Within RPBE ΔSCF on r²SCAN+rVV10 geometries, a surface Si atom (bonded to 2 Co and Si, and to F and C of the adsorbate; 0.6 Å above the adsorbate-free surface's top heavy atom) beside reacted CF2 (split into CF (on Co and Si) and F (on Si)) on (111)-oriented CoSi2 with a bare surface ending in the atomic planes Si, Co, Si (coverage 0.91 per nm²) (remark: its lab check passed, but had no case like this; other products may be lower) is found to have a Si 2p3/2 binding energy (referenced to the Fermi level, calibrated to one measured line) of 100.06 eV and a Si 2p3/2 core-level shift with respect to the substrate line of 0.56 eV.
CH2C(ads) → CH2(ads) + C(ads) on mixed-terminated (Ni/Si) NiSi(111) was studied in harmonic transition-state theory on r²SCAN+rVV10//rev-vdW-DF2 (remark: the same calculation in rev-vdW-DF2 missed its lab check on barriers; the surface itself rearranges; the saddle has no imaginary mode on a rigid slab), where its log10 of the reverse reaction rate per site in s⁻¹ at unit coverages and 300 °C equals -4.6.
Within HSE06 on r²SCAN+rVV10 geometries, polar orthorhombic (Pca21) Hf0.5Zr0.5O2 with Er on 12.5% of the cation sites and compensating vacancies on 3.12% of the O sites (stress-free, one quasi-random Hf14Zr14Er4O62 cell, uniform polarization reversal with oxygen crossing the cation planes, through Pbcm) (remark: 4f levels left out) is found to have a calculated energy band gap (at the transition state) of 4.8 eV.
The reaction O-H* + hexyne → O-(hexyne·H)* (hexyne = 3-hexyne) on TiN(111) ending in a complete oxygen layer at the would-be nitrogen sites, with every third O atom bonded to H (0.93 nm² cell) was studied in RPBE//r²SCAN+rVV10 (remark: r2SCAN+rVV10 missed its lab check on barriers; a higher saddle may lie on the way; its electronic state is in doubt), where its transition-state energy relative to the adsorbed state equals 0.92 eV and its transition-state energy relative to the separated reactants equals 1.01 eV.
An O atom (bonded to C, and to Al of the surface; accepting an H bond from O) of intact adsorbed hexafluoroacetylacetone (enol) on clean (0001)-oriented α-Al2O3 surface (coverage 0.73 per nm²) was studied in r²SCAN on r²SCAN+rVV10 geometries (remark: at best metastable, as a reacted form is lower; a bond of the surface opens), where its ground-state QTAIM charge of O equals -1.31 e, its Bader charge on O in the core-hole state, including the charge of the hole equals -0.74 e and its number of electrons gained by the adsorbate on core-hole formation from Bader analysis, which overestimates the charge transfer equals 0.22.
Within scalar-relativistic PBE0, an isolated pair of neutral Rh and Ta atoms (lowest electronic state found, head-on collision, by centre-of-mass energy) (remark: not checked against measurements; lacks spin-orbit coupling, which matters here) is found to have an internuclear separation at closest approach for E = 1 eV of 1.680 Å, an internuclear separation at closest approach for E = 3 eV of 1.634 Å, an internuclear separation at closest approach for E = 10 eV of 1.525 Å, an internuclear separation at closest approach for E = 30 eV of 1.369 Å and an internuclear separation at closest approach for E = 100 eV of 1.152 Å.
Within rev-vdW-DF2, the reaction Sc(Cp)* → Sc(cyclo[CCHCHCHCH])* + H* on Sc/Si-terminated ScSi(010) (axes c < a < b) (remark: the program warned about an electronic state) is found to have a dTS(C-H), breaking bond of 1.70 Å, a magnitude of the imaginary vibrational wavenumber at the saddle point, slab kept rigid of 1057 cm^-1, a q_ads(TS), net Bader charge of -0.46 e and a zero-point energy contribution to the forward activation barrier of -0.19 eV.
loss of Cl⁻ from gaseous CoCl(OH)⁻ to give Co(OH) was studied in ωB97M-V//ωB97X-D3(BJ) (remark: not checked against measurements; spin-contaminated), where its fragmentation energy at 0 K equals 2.73 eV.
Within DLPNO-CCSD(T)/CBS//B3LYP-D4 plus ωB97M-V/SMD solvation, the rupture of the Si–N linkage upon OH⁻ attack on SiF3–N(SiH3)2 (a molecular model of silicon nitride) in aqueous media (3 further explicit waters, etchant at 1 mol/L, associative path) (remark: this method missed its lab check; no saddle was found, so a constrained structure stands in for it; in ωB97M-V/SMD it lies below a neighboring minimum, so is no barrier from that side) is found to have a ΔG‡(TS1) vs. separated reactants (Si–O formation + H transfer, 25 °C) of 37.1 kJ mol⁻¹.
Within HSE06 hybrid DFT, P on O's site in monoclinic HfO2 (space group P21/c) (charge 0, spin 1/2, on the O site with 3 Hf at a mean 2.08 Å, about C1 symmetry, nucleus: Hf with 6 O at 2.06 to 2.28 Å and 1 P at 2.45 Å, 2.45 Å from the atom with the most spin) (remark: this charge is never the stable one) is found to have a site spin magnetisation (Voronoi-cell integration) of 0.054 electrons, a PAW-sphere s spin population of the atom of 0.002 electrons, a p-projected spin magnetization within the atom's PAW sphere of 0.004 electrons and a Nd↑ − Nd↓ in the atom's PAW sphere of 0.035 electrons.
V_Si near the SiO2/Si(110) interface (2.9 Å into the Si from interface 1, at a site bonded to 4 Si) was studied in HSE06 hybrid DFT (remark: one site in one model; one charge is only metastable; a nearby site is lower; a lower state of another sort isn't counted; this method missed its lab check), where its defect level for the vertical transition from charge +1 to 0, measured from the silicon valence band edge equals 0.12 eV, its reorganization energy in the final charge state, q = +1 → 0 equals 0.16 eV and its mass-weighted atomic displacement on charge capture or emission, ΔQ (+1/0) equals 3.1 amu^½ Å.
Within r2SCAN meta-GGA, an O atom (neighbours Ga at 1.79 Å (which has 4 O), Zn at 1.93 Å (4 O), Zn at 1.99 Å (4 O); 3.57 Å from the defect) at an O vacancy holding one H (charge +1; as H on metal; the missing O was bonded to 1 In, 2 Ga and 1 Zn; nearest metals Ga at 1.8 Å, Zn at 1.9 Å, In at 2.6 Å, Ga at 2.9 Å and Ga at 3.3 Å) in amorphous In-Ga-Zn-O (In:Ga:Zn = 1:3:6) (remark: such values missed their lab check; a learned potential made the glass; includes a lasting rearrangement of the glass) is found to have a ¹⁷O quadrupolar coupling constant C_Q of 5.18 MHz and a quadrupolar asymmetry parameter ηQ of 0.66.
The reaction Mg(NMe3)* + 2 Cl* → Mg vacancy + MgCl2(NMe3)(g) at a top Mg atom (originally bonded to 5 Cl) on MgCl2(10-14) (1.56 nm² cell) was studied in HSE06-D3(BJ)//r²SCAN+rVV10 (remark: not checked against measurements), where its etch product desorption energy equals 3.21 eV.
A Ga atom (bonded to 4 O; 3.64 Å from the defect) at interstitial H (charge -1; as H on metal; nearest metals Zn at 1.8 Å, In at 1.9 Å, In at 2.8 Å, Zn at 3.1 Å and Ga at 3.3 Å) in amorphous In-Ga-Zn-O (In:Ga:Zn = 3:1:2) was studied in r2SCAN meta-GGA (remark: not checked against measurements; a learned potential made the glass; usually not the lowest form at this charge; without the cell's charged background, about 0.2 eV higher per unit of positive charge; with the core hole its sign may differ), where its ΔEB(Ga 1s, initial state) with respect to the pristine-film Ga average equals -0.46 eV and its ΔEB(Ga 1s, initial state) with respect to the same site in the defect-free cell equals -0.02 eV.
Within scalar-relativistic LDA, an isolated pair of neutral He and Cl atoms (lowest electronic state found, relative to the separate atoms) (remark: not checked against measurements) is found to have an interatomic potential at 0.6 Å of 66.59 eV, an interatomic potential at 0.7 Å of 38.96 eV, an interatomic potential at 0.8 Å of 24.16 eV, an interatomic potential at 0.9 Å of 16.09 eV, an interatomic potential at 1 Å of 11.03 eV and an interatomic potential at 1.1 Å of 7.569 eV.
C_i in diamond cubic Si (neutral) was studied in r²SCAN + T-matrix and Boltzmann transport (remark: this method missed its lab check; rough, as its electronic state depends on the k-points; rough, as an atom is too loosely held to be harmonic), where its κ_lat(300 K) at a defect concentration of 1×10¹⁷ cm⁻³ equals 164 W m⁻¹ K⁻¹, its phonon thermal conductivity at 300 K and a defect density of 1 × 10¹⁸ cm⁻³ equals 158 W m⁻¹ K⁻¹, its lattice heat conductivity for 1 × 10¹⁹ defects per cubic centimeter at 300 K equals 129 W m⁻¹ K⁻¹ and its κ_latt(300 K) at a defect concentration of 1×10²⁰ cm⁻³ equals 68.0 W m⁻¹ K⁻¹.
the cyclopentadienyl complex [AlCp(N(CH3)2)2] on the (Al,Sc)-terminated Al3Sc(111) facet was studied in detailed balance with unit sticking on r²SCAN+rVV10//rev-vdW-DF2 (remark: the same calculation in rev-vdW-DF2 missed its lab check on binding energies), where its common logarithm of the desorption rate coefficient k_des in s⁻¹ at 200 °C equals -2.2, its common logarithm of the desorption rate coefficient k_des in s⁻¹ at 300 °C equals 1.7 and its common logarithm of the desorption rate coefficient k_des in s⁻¹ at 400 °C equals 4.4.
the Mo + Lu system (two neutral atoms in free space) (lowest electronic state found, spin-unrestricted) was studied in scalar-relativistic r²SCAN, where its net number of unpaired spins at a separation of 0.35 Å equals 5, its net number of unpaired spins at a separation of 0.4 Å equals 1, its net number of unpaired spins at a separation of 0.45 Å equals 1, its net number of unpaired spins at a separation of 0.5 Å equals 1, its net number of unpaired spins at a separation of 0.6 Å equals 1 and its net number of unpaired spins at a separation of 0.7 Å equals 1.
An H atom (neighbours Ga at 1.56 Å (which has 3 O); nearest O at 2.61 and 2.61 Å) at interstitial H (charge -1; as H on metal; nearest metals Ga at 1.6 Å, Zn at 2.6 Å, Zn at 2.9 Å, Zn at 3.0 Å and Zn at 3.0 Å) in amorphous In-Ga-Zn-O (In:Ga:Zn = 1:1:4) was studied in HSE06 on r²SCAN geometries (remark: such values missed their lab check, which had only other elements; a learned potential made the glass; usually not the lowest form at this charge), where its ²H C_Q equals 0.073 MHz and its quadrupolar asymmetry parameter ηQ equals 0.00.
polar orthorhombic (Pca21) ZrO2 with Ce on 3.12% of the cation sites (stress-free, one quasi-random Zr31CeO64 cell, single domain, axis 1 the long one and 3 along the polarization as counted from fluorite) was studied in r2SCAN meta-GGA (remark: not checked against measurements), where its stiffness coefficient C44 equals 85 GPa, its stiffness coefficient C55 equals 81 GPa and its stiffness coefficient C66 equals 118 GPa.
Within r²SCAN+rVV10, the band of the Si-O stretch of OH bonded to Si (mixed with the motion of the slab's own bonds; the lower in wavenumber of 2 such; one mode per cell) at the reacting site after the step O-H* + SiMe2(NMe2)2 → O-SiMe(NMe2)2* + CH4 on OH-terminated amorphous SiO2 (4.1 OH nm⁻²) (1.5 nm² cell) (remark: one small patch, and a learned potential made the glass; the product may have lower forms) is found to have an average length of the stretching bonds of 1.626 Å, a bond-parallel Cartesian force constant k∥ between the two bonded atoms of 25.9 eV/Å² and a contribution of the assigned motion to the band of 70 %.
the gas-phase dissociative ionization e⁻ + SO3 → SO2⁺ + O + 2 e⁻ was studied in CCSD(T)//ωB97X-D3(BJ) (remark: not checked against measurements), where its minimum energy thermochemically required for the reaction at 0 K equals 15.73 eV.
Within RPBE on r²SCAN geometries, Ru at an Ti site in a-TiB2 (mean over sites) (remark: not checked against measurements; a learned potential made the glass; sites were chosen for an easy hop of the host's atom) is found to have a migration barrier into a neighboring Ti vacancy of 1.59 eV.
the exit-channel complex of the gas-phase NbI5 + AlH(CH3)2 → NbHI4 + Al(CH3)2I ligand exchange (singlet) was studied in r²SCAN-D4//ωB97X-D3(BJ) (remark: not checked against measurements), where its enthalpy at 298 K with respect to the infinitely separated reactants equals -121.4 kJ mol⁻¹.
the N + Fe system (two neutral atoms in free space) (lowest electronic state found, spin-unrestricted) was studied in scalar-relativistic r²SCAN, where its net number of unpaired spins at a separation of 0.125 Å equals 3, its net number of unpaired spins at a separation of 0.15 Å equals 3, its net number of unpaired spins at a separation of 0.2 Å equals 1, its net number of unpaired spins at a separation of 0.25 Å equals 1, its net number of unpaired spins at a separation of 0.3 Å equals 1 and its net number of unpaired spins at a separation of 0.35 Å equals 3.
Within HSE06 on r²SCAN+rVV10 geometries, 4H-BaTiO3 (stress-free) (remark: not checked against measurements; the 4H hexagonal cell's phonons weren't tested) is found to have an E − E_perovskite of 112.7 meV per formula unit.
A W atom (bonded to 6 Cl) of intact adsorbed WCl6 on bare RuAl(110) (coverage 1.00 per nm²) was studied in RPBE ΔSCF on r²SCAN+rVV10 geometries (remark: its lab check passed, but had no case like this; its calibration, in a metal, may not carry over; at best metastable, as a reacted form is lower; less sure for a transition metal in a compound), where its W 4f7/2 binding energy (referenced to the Fermi level, calibrated to one measured line) equals 32.62 eV.
Within rev-vdW-DF2, atomic C on the Ta(110) surface (1.6 C atoms/nm², most stable site) is found to have a C local vibrational mode (LVM) frequency, lowest of three, host frozen of 299 cm^-1, a C local vibrational mode (LVM) frequency, middle of three, host frozen of 530 cm^-1 and a C local vibrational mode (LVM) frequency, highest of three, host frozen of 803 cm^-1.
surface-bound SiFI3 on silicon-terminated tetragonal MoSi2(112) was studied in RPBE//rev-vdW-DF2 (remark: the same calculation in rev-vdW-DF2 missed its lab check; an adsorbate has partly split), where its adsorption energy E_ads (negative = bound) equals -0.64 eV and its formation energy referenced to gas-phase HF, SiH4, HI and H2 equals -3.45 eV.
Al3Zr (space group I4/mmm) (0.2 at.% excess Al, D023 structure) was studied in PBEsol + transition-state theory with r²SCAN vibrations (remark: the same calculation in r2SCAN missed its lab check on diffusion in compounds; a lower path may exist), where its activation energy for net-transport (non-tracer) diffusion of Al in the basal plane at 300 °C equals 2.60 eV, its log10 of the mass-transport (not tracer) diffusion coefficient of Al in cm²/s at 100 °C in the basal plane equals -36.7, its log10 of the mass-transport (not tracer) diffusion coefficient of Al in cm²/s at 300 °C in the basal plane equals -24.4 and its log10 of the mass-transport (not tracer) diffusion coefficient of Al in cm²/s at 400 °C in the basal plane equals -21.0.
the K + Kr system (two neutral atoms in free space) (lowest electronic state found, relative to the separate atoms) was studied in scalar-relativistic PBE0 (remark: not checked against measurements), where its interatomic potential at 2 Å equals 5.569 eV, its interatomic potential at 2.2 Å equals 2.873 eV, its interatomic potential at 2.4 Å equals 1.472 eV, its interatomic potential at 2.6 Å equals 0.759 eV, its interatomic potential at 2.8 Å equals 0.400 eV and its interatomic potential at 3 Å equals 0.220 eV.
a cubic GaN (110) slab model (rock salt, Fm-3m, 5 cation layers, no substrate) (bare) was studied in r²SCAN+rVV10 (remark: not checked against measurements; it may have no barrier to the lower form; only metastable), where its ⟨d_bond⟩ in cation layer 1 from the surface (both faces averaged) equals 2.065 Å, its ⟨d_bond⟩ in cation layer 2 from the surface (both faces averaged) equals 2.073 Å and its ⟨d_bond⟩ in cation layer 3 from the surface (both faces averaged) equals 2.125 Å.